Simulation summary

crystal & case & theory & remark & result \\
\hline
third transition state in the aqueous cleavage of the Si-O bond of Si(OH)2-O in the ring Si(OH)2O(Si(OH)2O) (a cluster model of strained SiO2) by H3PO4 & 3 further explicit waters, etchant at 1 mol/L, associative path; at this point: Si-O breaks and 3 H transfers & ωB97M-V/SMD//B3LYP-D4 & - & Si(central)–O(leaving) Wiberg index 0.40; charge of the central Si in Knizia's intrinsic atomic orbital scheme 1.90 e; IAO charge on the leaving O -0.93 e \\
first intermediate in the aqueous cleavage of the Si-O bond of SiH(OH)2-OSiH3 (a cluster model of hydrogen silsesquioxane) by H3PO4 & 3 further explicit waters, etchant at 1 mol/L, associative path; at this point: adduct & ωB97M-V/SMD//B3LYP-D4 & - & Si(central)–O(leaving) Wiberg index 0.69; charge of the central Si in Knizia's intrinsic atomic orbital scheme 1.63 e; IAO charge on the leaving O -1.02 e \\
second intermediate in the aqueous cleavage of the Si-O bond of Si(OSiH3)2(OH)-OSiH3 (a cluster model of SiO2) by water (helped by H2PO4⁻) & 3 further explicit waters, etchant at 1 mol/L, associative path; at this point: adduct & ωB97M-V/SMD//B3LYP-D4 & - & Si(central)–O(leaving) Wiberg index 0.49; charge of the central Si in Knizia's intrinsic atomic orbital scheme 1.85 e; IAO charge on the leaving O -0.98 e \\
third intermediate in the aqueous cleavage of the Si-O bond of SiF3-OSO2OH (a cluster model of SiO2 in sulfuric acid) by F⁻ & 3 further explicit waters, etchant at 1 mol/L, associative path; at this point: adduct & ωB97M-V/SMD//B3LYP-D4 & - & Si(central)–O(leaving) Wiberg index 0.37; charge of the central Si in Knizia's intrinsic atomic orbital scheme 1.98 e; IAO charge on the leaving O -0.93 e \\
first transition state in the aqueous cleavage of the Si-O bond of Si(NH2)2(OH)-OSiH3 (a cluster model of silicon oxynitride) by water & 3 further explicit waters, in pure water, associative path; at this point: Si-O forms and 2 H transfers & ωB97M-V/SMD//B3LYP-D4 & - & Si(central)–O(leaving) Wiberg index 0.68; charge of the central Si in Knizia's intrinsic atomic orbital scheme 1.80 e; IAO charge on the leaving O -1.02 e; Si-O WBO (bond being formed) 0.36 \\
third transition state in the aqueous cleavage of the Si-O bond of SiF2-O in the ring SiF2O(SiH2O)3 (a cluster model of SiO2) by HF with H3O⁺ & 3 further explicit waters, etchant at 1 mol/L, its parts already together, associative path; at this point: Si-O breaks & ωB97M-V/SMD//B3LYP-D4 & - & Si(central)–O(leaving) Wiberg index 0.24; charge of the central Si in Knizia's intrinsic atomic orbital scheme 2.06 e; IAO charge on the leaving O -0.86 e \\
first intermediate for Si-O bond breaking with aqueous H2F3⁻ as the etching species (SiO2 represented by the SiF3-OSiH3 cluster) & 3 further explicit waters, etchant at 1 mol/L, associative path; at this point: adduct & ωB97M-V/SMD//B3LYP-D4 & - & Si(central)–O(leaving) Wiberg index 0.70; charge of the central Si in Knizia's intrinsic atomic orbital scheme 2.04 e; IAO charge on the leaving O -1.03 e \\
second transition state in the aqueous cleavage of the Si-O bond of SiF3-OSi(OH)3 (a cluster model of SiO2) by HF with H3PO4 & 3 further explicit waters, etchant at 1 mol/L, its parts already together, associative path; at this point: Si-O forms & ωB97M-V/SMD//B3LYP-D4 & - & Si(central)–O(leaving) Wiberg index 0.62; charge of the central Si in Knizia's intrinsic atomic orbital scheme 2.04 e; IAO charge on the leaving O -1.01 e; Si-O WBO (bond being formed) 0.06 \\
the second intermediate in the aqueous cleavage of the Si-O bond of Si(OCH3)2(CH2OC(O)(CH2CH2CH3))-OCH3 by acid hydrolysis with H3O⁺ & 3 further explicit waters, etchant at 1 mol/L, associative path; at this point: adduct & ωB97M-V/SMD//B3LYP-D4 & - & Si(central)–O(leaving) Wiberg index 0.39; charge of the central Si in Knizia's intrinsic atomic orbital scheme 1.74 e; IAO charge on the leaving O -0.56 e \\
second transition state in the aqueous cleavage of the Si-O bond of Si(OH)-O at a corner of the cube Si8O12, whose other corners bear H (a cluster model of SiO2) by HF & 3 further explicit waters, etchant at 1 mol/L, associative path; at this point: Si-O breaks and H transfer & ωB97M-V/SMD//B3LYP-D4 & - & Si(central)–O(leaving) Wiberg index 0.32; charge of the central Si in Knizia's intrinsic atomic orbital scheme 1.94 e; IAO charge on the leaving O -0.92 e \\
the third transition state in the aqueous cleavage of the Si-O bond of SiF3-OSi(OH)3 (a cluster model of SiO2) by H3PO4 with H3O⁺ & 3 further explicit waters, etchant at 1 mol/L, its parts already together, associative path; at this point: H transfer & ωB97M-V/SMD//B3LYP-D4 & a structure keeps a stray imaginary mode; the vibrations don't confirm a saddle & Si(central)–O(leaving) Wiberg index 0.45; charge of the central Si in Knizia's intrinsic atomic orbital scheme 1.96 e; IAO charge on the leaving O -0.91 e \\
the second transition state in the aqueous cleavage of the Si-O bond of Si(OSi(OH)3)(OH)2-OSi(OH)3 (a cluster model of SiO2) by acid hydrolysis with H3O⁺ & 3 further explicit waters, etchant at 1 mol/L, associative path; at this point: Si-O breaks and 2 H transfers & ωB97M-V/SMD//B3LYP-D4 & - & Si(central)–O(leaving) Wiberg index 0.27; charge of the central Si in Knizia's intrinsic atomic orbital scheme 1.92 e; IAO charge on the leaving O -0.87 e \\
the first intermediate in the aqueous cleavage of the Si-O bond of Si(OH)2-O in the ring Si(OH)2O(SiH2O)4 (a cluster model of SiO2) by water (helped by H3PO4) & 3 further explicit waters, etchant at 1 mol/L, associative path; at this point: adduct & ωB97M-V/SMD//B3LYP-D4 & - & Si(central)–O(leaving) Wiberg index 0.66; charge of the central Si in Knizia's intrinsic atomic orbital scheme 1.88 e; IAO charge on the leaving O -1.01 e \\
second transition state in the aqueous cleavage of the Si-O bond of Si(CH(CH3)2)(OH)2-OSiH3 (a cluster model of a low-k film or a silane's monolayer) by water (helped by H3PO4) & 3 further explicit waters, etchant at 1 mol/L, associative path; at this point: Si-O breaks and H transfer & ωB97M-V/SMD//B3LYP-D4 & - & Si(central)–O(leaving) Wiberg index 0.32; charge of the central Si in Knizia's intrinsic atomic orbital scheme 1.77 e; IAO charge on the leaving O -0.84 e \\
the first transition state in the aqueous cleavage of the Si-O bond of Si(OH)3-OH by water (helped by H3PO4) & 3 further explicit waters, etchant at 1 mol/L, associative path; at this point: Si-O forms and 2 H transfers & ωB97M-V/SMD//B3LYP-D4 & - & Si(central)–O(leaving) Wiberg index 0.51; charge of the central Si in Knizia's intrinsic atomic orbital scheme 1.89 e; IAO charge on the leaving O -0.77 e; Si-O WBO (bond being formed) 0.37 \\
transition state in the aqueous cleavage of the Si-O bond of Si(CH3)3-OSi(OH)3 (a cluster model of a silylated oxide or low-k film) by NH3 & 3 further explicit waters, etchant at 1 mol/L, direct path with no adduct; at this point: Si-N forms and Si-O breaks & ωB97M-V/SMD//B3LYP-D4 & - & Si(central)–O(leaving) Wiberg index 0.08; charge of the central Si in Knizia's intrinsic atomic orbital scheme 1.50 e; IAO charge on the leaving O -1.05 e; Si-N WBO (bond being formed) 0.54 \\